Computed values

compound	symmetry	system	method	remark	result
C	Fd-3m	Cr on C's site, charge -1, spin 1/2, about D2d symmetry, nucleus: C with 3 C at 1.50 Å and 1 Cr at 1.78 Å, 1.78 Å from the atom with the most spin, mean of 4 alike	HSE06	-	isotropic ¹³C hyperfine coupling a -17.5 MHz; axial ¹³C hyperfine coupling b (A∥ = a + 2b) 0.55 MHz; net spin on the atom (in its Voronoi cell) -0.007 electrons; net s spin on the atom (in its PAW sphere) -0.003 electrons; net p spin on the atom (in its PAW sphere) -0.019 electrons
3C-silicon carbide	No. 216	Cr<sub>Si</sub> center, 3C polytype, charge +1, spin 1/2, about D2d symmetry, nucleus: C with 4 Si at 1.88 to 1.89 Å, 3.62 Å from the atom with the most spin, mean of 8 alike	r2SCAN on HSE06 geometries	in a test radical the isotropic part was over 25% off the all-electron value	isotropic ¹³C hyperfine coupling a 0.56 MHz; axial ¹³C hyperfine coupling b (A∥ = a + 2b) 0.42 MHz